{"formula": "Y4Ba3O9", "sg": "#155", "xc": "DFT (r2SCAN)", "density [g cm⁻³]": 5.55, "energy relative to competing phases [meV per atom]": 24, "cohesive energy [eV atom⁻¹]": 6.47}
{"formula": "TaGeH", "sg": "#187", "xc": "DFT (r2SCAN)", "density [g cm⁻³]": 11.55, "energy relative to competing phases [meV per atom]": -22, "cohesive energy [eV atom⁻¹]": 4.97, "DOS at the Fermi level [per eV per atom]": 0.16}
{"formula": "Ge4TeSe3", "sg": "R3m", "xc": "r2SCAN+rVV10", "density [g cm⁻³]": 5.56, "energy relative to competing phases [meV per atom]": 65, "cohesive energy [eV atom⁻¹]": 3.49}
{"formula": "SrMgC2O6", "sg": "#148", "xc": "DFT (r2SCAN)", "density [g cm⁻³]": 3.36, "energy relative to competing phases [meV per atom]": 10, "cohesive energy [eV atom⁻¹]": 5.91}
{"formula": "Al5Ir", "sg": "#140", "xc": "DFT (r2SCAN)", "density [g cm⁻³]": 5.45, "energy relative to competing phases [meV per atom]": 10, "cohesive energy [eV atom⁻¹]": 4.67, "DOS at the Fermi level [per eV per atom]": 0.26}
{"formula": "Ti3VS6", "sg": "R-3", "xc": "DFT (r2SCAN)", "density [g cm⁻³]": 3.61, "energy relative to competing phases [meV per atom]": -4, "cohesive energy [eV atom⁻¹]": 5.21, "DOS at the Fermi level [per eV per atom]": 0.44}
{"formula": "GaLa2N3", "sg": "#15", "xc": "DFT (r2SCAN)", "density [g cm⁻³]": 6.92, "energy relative to competing phases [meV per atom]": -26, "cohesive energy [eV atom⁻¹]": 5.44, "measured": "GaLa2N3 (phase not stated): density 6.97 g/cm³ (167 K, calculated from X-ray cell)"}
{"formula": "LiAsO3", "sg": "C2/c", "xc": "DFT (r2SCAN)", "density [g cm⁻³]": 3.72, "energy relative to competing phases [meV per atom]": 27, "cohesive energy [eV atom⁻¹]": 4.28, "measured": "density 3.66 g/cm³ (single crystal, pycnometry)"}